{"formula": "CaMgSb", "sg": "I4/mmm, tetragonal", "xc": "DFT (r2SCAN)", "formation energy [eV atom⁻¹]": -0.9}
{"formula": "Li2CuPS4", "sg": "I-42m, tetragonal", "xc": "MS2", "remark": "doubtful: it includes the strain energy of another functional's geometry", "formation energy [eV atom⁻¹]": -0.7}
{"formula": "LiMgSc8Cu2Zn4", "sg": "P2/m, monoclinic", "xc": "DFT-PBEsol", "formation energy [eV atom⁻¹]": -0.2}
{"formula": "V5Ta", "sg": "P-62m, hexagonal", "xc": "r2SCAN+rVV10", "formation energy [eV atom⁻¹]": 0.3}
{"formula": "Nb3Pd", "sg": "Pm-3n, cubic", "xc": "DFT (LDA)", "remark": "doubtful: it includes the strain energy of another functional's geometry", "formation energy [eV atom⁻¹]": -0.2}
{"formula": "Co2RhNi2Al5", "sg": "P4mm, tetragonal", "xc": "SevenNet-l3i5 (machine-learned potential)", "formation energy [eV atom⁻¹]": -0.7}
{"formula": "CrFe5Tl2", "sg": "I4/mmm, tetragonal", "xc": "DFT (r2SCAN)", "remark": "doubtful", "formation energy [eV atom⁻¹]": 0.4}
{"formula": "Cu2HfSSe2", "sg": "C2/m, monoclinic", "xc": "BEEF-vdW", "formation energy [eV atom⁻¹]": -0.8}
{"formula": "Sc3SnC2", "sg": "P63/mmc", "xc": "r2SCAN+D3(BJ)", "formation energy [eV atom⁻¹]": -0.7}
{"formula": "Sr4TeSe3", "sg": "Imma", "xc": "DFT (r2SCAN)", "formation energy [eV atom⁻¹]": -2.3}
{"formula": "Sn3Ge5Si6", "sg": "Cm, monoclinic", "xc": "DFT-PBEsol", "formation energy [eV atom⁻¹]": 0.1}
{"formula": "ZnLa2MnO6", "sg": "R-3, rhombohedral", "xc": "DFT-PBEsol", "formation energy [eV atom⁻¹]": -2.7}